Simulation summary

free-standing HfO2 slab (parent phase: antipolar orthorhombic Pbca, orientation: (211), cation layers: 5), top and bottom surfaces each with 3 HF added per 89 Å², Miller indices of the 10.0 × 5.2 × 5.0 Å cell
functional: r2SCAN+rVV10
remark: not checked against measurements; sensitive to the arrangement of H; the k-mesh can miss a band edge
mean electron affinity χ of the two faces, referenced to the bulk conduction band minimum: 3.18 eV

isolated slab with 8 metal-atom layers built from bulk P21/c Hf0.5Zr0.5O2 in the (011) orientation, 3 additional O incorporated as peroxide at each surface, cell area 38 Å², Hf and Zr on alternating atomic planes
functional: one-shot HSE06 on r2SCAN+rVV10 orbitals and geometries
remark: not checked against measurements; the k-mesh can miss a band edge
electron affinity from the bulk band edge for the surface with the higher vacuum level: 3.76 eV
electron affinity χ of the lower-E_vac face, referenced to the bulk conduction band minimum: 2.97 eV

slab model of the orthorhombic Pca21 ZrO2 (011) surface (free-standing, 8 cation layers), P along [001], double-sided H2O adsorption (3 per face) with 1 H⁺ removed at P+ and re-adsorbed at P−, all per 38 Å² cell
functional: r2SCAN+rVV10
remark: not checked against measurements; some molecules are loosely bound and turn easily; sensitive to the arrangement of H; the k-mesh can miss a band edge
bulk-referenced electron affinity (positive polarization face): 1.66 eV